Calculated properties

Formula, Space group, System, Theory, Remark, Result
Au2Ag3, -, "(100) slab, ca. 10 Å thick, outermost silver exchanged for copper", HSEsol, doubtful, average DOS within approximately ±0.2 eV of the Fermi level 0.223 states/eV per atom
orthorhombic ordered Sr2Sn0.5Si0.5O4, F222, -, AM05, -, heat of formation -2.66 eV atom⁻¹
tetragonal V3CoNi2(110) surface, P4/mmm, 5.3 Å thick layer, r2SCAN, -, E_vac − EF 4.43 eV
SrIr2As2, I4/mmm, "Si substituting for As, 1 in 10", PBEsol, -, energy of substitution -0.59 eV